Computed values

Crystal	Space group	Functional	Result
CaPt2Ga2	P4/nmm	r2SCAN	stiffness coefficient c11 138 GPa; stiffness coefficient c12 101 GPa; stiffness coefficient c13 108 GPa; stiffness coefficient c33 171 GPa; stiffness coefficient c44 40.4 GPa; stiffness coefficient c66 45.8 GPa
Rb4BiNp3S8	R-3m	r2SCAN+rVV10	magnetization M 0.75 Bohr magnetons per atom
HoNi5Ge3	Pnma	r2SCAN	maximum ρλ over the transport axes 37.8 ×10⁻¹⁶ Ω m²
LaNb2Al4	I4/mmm	r2SCAN	number of 3p electrons per aluminum atom in filled states 2.1; Al 3p-band center vs. E_F (occupied states) -2.68 eV
Rb2Bi2O5	P1	r2SCAN	mean atomic volume 20.8 A^3/atom
La6Ge2AsS3	C2/m	r2SCAN+rVV10	average Bader volume of La 23.2 Å^3; average Bader volume of Ge 35.4 Å^3; average Bader volume of As 34.5 Å^3; average Bader volume of S 30.3 Å^3
V2Mn3CoSi2	R3m	r2SCAN	stiffness coefficient c11 491 GPa; stiffness coefficient c12 163 GPa; stiffness coefficient c13 161 GPa; stiffness coefficient c33 492 GPa; stiffness coefficient c44 165 GPa; stiffness coefficient c14 1.9 GPa
weberite-type Ag2NiCrF7	-	r2SCAN+U	site-resolved magnetic moment (Ni) -1.74 μ_B; site-resolved magnetic moment (Cr) 2.39 μ_B